Calculated properties

r2SCAN+rVV10 run on K2Tl2SnCl6 in #12 finished: CBM effective mass = 0.64 m0
r2SCAN+U run on Mn3Sn(PO4)6 in #1 finished: energy above hull (E_hull) = 87 meV/atom, ρ = 3.36 g/cc, heat of formation with spin-orbit effects included = -2.089 eV per atom
r2SCAN shifted to the HSE06 gap run on Tl2HfF6 in P-3m1 finished: static refractive index n(0) = 1.74, high-frequency relative permittivity = 3.01, n(589 nm) = 1.76, double refraction at long wavelengths = 0.029, birefringence Δn at 589 nm = 0.032, ν_d = 40
r²SCAN run on La2NiIn8 in #123 finished: unscreened free-electron (Drude) plasma energy = 4.53 eV, minimum Drude plasma frequency over polarization directions = 3.32 eV, lowest plasmon excitation energy = 12.05 eV, plasmonic figure of merit −ε′/ε″ at 633 nm = 0.40, total solar absorptance of an opaque surface = 32 %, visible light transmittance of a 10 nm film = 18 %
r2SCAN+rVV10 run on LaAu2Bi in #194 finished: DOS at the Fermi level = 0.24 per eV per atom
r²SCAN run on KAgHfSeS2 in #11 finished: average QTAIM atomic volume of K = 21.3 Å^3, average QTAIM atomic volume of Ag = 19.0 Å^3, average QTAIM atomic volume of Hf = 12.6 Å^3, average QTAIM atomic volume of Se = 33.4 Å^3, average QTAIM atomic volume of S = 29.1 Å^3
r²SCAN run on ZrAu6Zn5 in #65 finished: DOS at the Fermi level = 0.28 per eV per atom
r²SCAN run on VRh6Pd in #123 finished: DOS at the Fermi level = 0.95 per eV per atom
r²SCAN run on Ni2ZnSi in Fm-3m finished: V/N = 11.1 Å3/atom
r²SCAN run on Mg3IrPt2In3 in #189, Mössbauer signal from 193Ir nuclei finished: isomeric shift of iridium referred to Ir metal = -0.46 mm/s
r²SCAN run on La2ZnSn in #123 finished: imaginary part of the interband dielectric function at 3 eV = 11, imaginary part of the interband dielectric function at 5 eV = 8.0
r²SCAN run on Ag2SnSiS4 in #31 finished: per-atom electron population of the occupied Ag(4d) states = 9.9, normalized first moment of the occupied Ag 4d projected density of states about the VBM = -3.07 eV, per-atom electron population of the occupied Sn(5s) states = 1.8, normalized first moment of the occupied Sn 5s projected density of states about the VBM = -5.44 eV, per-atom electron population of the occupied Sn(5p) states = 1.7, per-atom electron population of the occupied Si(3p) states = 2.2